First-principles data

the decomposition of surface-bound MoOBr to surface-bound MoBr and oxygen adatom on Mo(321) was studied in harmonic transition-state theory on RPBE//rev-vdW-DF2 (remark: the barrier may be far too high, as the path may not begin at the reactant's lowest pose), where its log10(kf/s⁻¹) at 200 °C equals 6.9, its log10(kf/s⁻¹) at 300 °C equals 7.9, its log10(kf/s⁻¹) at 400 °C equals 8.7 and its log10(k_rev/s⁻¹) at 300 °C, per site at unit coverages equals 6.2. Within harmonic transition-state theory on optB88-vdW//rev-vdW-DF2, splitting of SiHOH* into co-products OH* and SiH* on the (101̄5) face of ruthenium (remark: the same calculation in rev-vdW-DF2 missed its lab check on barriers; the barrier may be far too high, as the path may not begin at the reactant's lowest pose) is found to have a log10(kf/s⁻¹) at 200 °C of 4.5, a log10(kf/s⁻¹) at 300 °C of 5.8, a log10(kf/s⁻¹) at 400 °C of 6.8 and a log10(k_rev/s⁻¹) at 300 °C, per site at unit coverages of 0.3.